At the r2SCAN meta-GGA level, the (1 0 0) face of monoclinic MnPt$_{2}$Cu$_{6}$ (space group C2/m) (5.3 Å film) (remark: not the ground state) shows a surface energy of 1.84 J m-2. According to DFT-LDA, L10 CoNi has a net spin moment of 1.12 μB per atom. When Co0.5Ni0.5 (alloy, Fm-3m) is measured, the saturation moment per atom is 1.14 μB. According to HISS, the (100) surface of Rb2AgAuH6 (space group I4/mmm) (5.8 Å film) has a VBM depth below vacuum of 5.70 eV. According to GGA-PBEsol, monoclinic FrGaS$_{2}$ (space group C2/c) has a computed energy gap of 2.95 eV. According to MS1, a neutral Sb vacancy (site 3 of 5) in Sb10Se3 (space group R-3m) (52-atom cell, Sb-rich) (remark: doubtful: it includes the strain energy of another functional's geometry) has a formation enthalpy of 1.95 eV. At the r2SCAN meta-GGA level, Pt incorporated on the Pd sublattice in tetragonal LaYPd$_{2}$ (space group P4/mmm) (1 in 16) shows a lattice parameter a of 3.553 Å, a cell parameter along the c axis of 7.272 Å, a ⟨d⟩ from the doped site to its 13 NNs of 3.255 Å and a per-atom volume change ΔV/V$_{0}$ of -0.030 %. According to PBEsol+SOC, Cl substituting for O in UOTe (space group P4/nmm) (1 in 8) (remark: doubtful) has an electronic DOS in a window of about ±0.4 eV centered on the Fermi energy of 1.646 states/eV per atom. According to r2SCAN+D3(BJ)-ATM, the (1 0 0) face of monoclinic Ti$_{6}$CN$_{2}$O$_{3}$ (space group C2/m) (12.8 Å film) has a workfunction of 2.16 eV. According to WC, Cu incorporated on the Zn sublattice in a sheet of ZnIn$_{2}$Se$_{4}$ (zinc indium selenide) (1 in 4) (remark: doubtful: the moment doesn't fit the electron count, so bands are partly filled on this k-mesh) has a computed gap between the highest occupied and lowest unoccupied levels of 0.000 eV. At the HSE06 hybrid DFT level, the (11$\bar{2}$0) face of rhombohedral Pb$_{5}$STe$_{4}$ (space group R$\bar{3}$m) (4.5 Å film) shows a computed energy gap of 1.77 eV. At the GGA-PBEsol level, the (100) surface of MgZn2Al2 (space group I4/mmm) (9.7 Å film) shows a surface energy of 1.11 J m-2. At the HSE12s level, the (1 1 0) face of tetragonal Mg$_{3}$BN$_{3}$ (magnesium boronitride) (space group P4/mmm) (8.7 Å film) shows a computed energy gap of 1.61 eV.